DFT results

harmonic transition-state theory on RPBE//rev-vdW-DF2 predicts that HCOOH* dissociation into CHOH* + O* on the Mo(321) surface at an acac coverage of 1.8 nm⁻² (1.67 nm² cell, acac: acetylacetonate) (remark: the layer has a lower arrangement that the search missed; any barrier to entering the layer is left out) has a log10 of the reactive sticking coefficient at 300 °C, neglecting site blocking by the layer of -4.9.
harmonic transition-state theory on RPBE//rev-vdW-DF2 predicts that the reaction Ir(C2H4)2(acac)* → Ir(C2H4)2* + acac* on Ir(111) precovered with 5.6 CO per nm² (1.61 nm² cell, acac: acetylacetonate) (remark: DFT didn't follow the whole path; may be too fast, as any rise to the separated fragments isn't counted) has a log10 of the reactive sticking coefficient at 300 °C, neglecting site blocking by the layer of -32.9.
harmonic transition-state theory on r2SCAN+rVV10//rev-vdW-DF2 gives the reaction Ru(hfac)2(CO)2* → Ru(hfac)(CO)2* + hfac* on Ru(0001) precovered with 3.8 NH per nm² (1.59 nm² cell, hfac: hexafluoroacetylacetonate) (remark: the same calculation in rev-vdW-DF2 missed its lab check on clean surfaces' barriers; any barrier to entering the layer is left out; DFT didn't follow the whole path; may be too fast, as any rise to the separated fragments isn't counted) a log10 of the reactive sticking coefficient at 300 °C, neglecting site blocking by the layer of 0.0.
harmonic transition-state theory on rev-vdW-DF2 predicts that the reaction TiCpCl3* → TiCl3* + (Cp)* on Al-terminated γ-TiAl(110) precovered with 7.3 CH3 per nm² (1.37 nm² cell) (remark: this method missed its lab check on clean surfaces' barriers; the saddle has no imaginary mode on a rigid slab; the surface itself rearranges; the program warned about an electronic state; counts from the reactant's rearranged layer; a lower path may have been missed; DFT didn't follow the whole path; may be too fast, as any rise to the separated fragments isn't counted) has a log10 of the reactive sticking coefficient at 300 °C, neglecting site blocking by the layer of -10.0.
harmonic transition-state theory on r2SCAN+rVV10//rev-vdW-DF2 gives O-precovered Rh(211) (7.5 × 10¹⁴ O cm⁻²): H2* → 2 H* (1.07 nm² cell) (remark: the same calculation in rev-vdW-DF2 missed its lab check on clean surfaces' barriers; any barrier to entering the layer is left out; the slab's lower magnetic state isn't used) a log10 of the reactive sticking coefficient at 300 °C, neglecting site blocking by the layer of 0.0.
harmonic transition-state theory on rev-vdW-DF2 gives the reaction MoO2Br2* → MoOBr2* + O* on Si-terminated tetragonal MoSi2(112) precovered with 4.0 N(CH3)2 per nm² (1.24 nm² cell) (remark: this method missed its lab check on clean surfaces' barriers; the surface itself rearranges; any barrier to entering the layer is left out; may be too fast, as any rise to the separated fragments isn't counted) a log10 of the reactive sticking coefficient at 300 °C, neglecting site blocking by the layer of 0.0.